DFT results

Our DFT code (LDA) gives dissolved hydrogen in iridium containing 10000 parts per million ruthenium and held at 480 °C and +0.4 GPa (remark: positive pressure is hydrostatic tension) a migration barrier of 0.507 eV, a trap's binding energy of 0.0724 eV, a log10 of the apparent D in m²/s of -10.04 and a log10 of the apparent Sieverts' constant in mol/(m³ Pa^½) of -4.73. DFT-HSE06 gives Ba3Zn6Si4TeO20 (C2/m) a calculated least direct gap of 4.82 eV. r2SCAN+rVV10 gives chalcopyrite CuBSe2 (No. 122) a density of 5.77 g/cm³, an energy above competing phases of 33 meV/atom and a cohesive energy of 4.15 eV/atom. r2SCAN+rVV10 gives rhombohedral PbMg(BO3)2 (No. 148) a magnetic moment of 0.00 μB/atom. band alignment in G0W0 (on r2SCAN's bands) predicts that a (100) slab of tetragonal ZnBeTe2 (No. 115) has an ionisation energy by G0W0 of 6.24 eV and an electron affinity by G0W0 at the most stable face of 3.24 eV. VASP (PBEsol with hybrid band edges) gives GaAs, doped with 10^18.45 cm⁻³ Be, grown at 600 °C with anion share 0.52 a log10 of the holes per cm³ of 18.45, a log10 of the compensating charge per cm³ of 13.57 and a supersaturation of -0.402 eV. DFT-r2SCAN gives LaNi4In (F-43m) a formation energy of -0.26 eV/atom. DFT-r2SCAN gives orthorhombic LaMgAlS4 (No. 40) a calculated least direct gap of 3.03 eV. DFT-r2SCAN predicts that V6Au2Al2C3 (P-3m1) has a density of 8.09 g/cm³, an energy above competing phases of 28 meV/atom, a cohesive energy of 5.49 eV/atom and a states at Fermi level of 0.60 per eV per atom. r2SCAN+rVV10 gives hexagonal BaCuGe (No. 194) a magnetic moment of 0.00 μB/atom. Our DFT code (PBEsol) predicts that Si: silicon with 1 C, 1 O and 1 H added, in charge state −1, structure c2ef5d has an energy from the start of -1.50 eV. DFT-r2SCAN predicts that a (10-10) slab of hexagonal CaBeSi (No. 194) has a work function of 3.52 eV.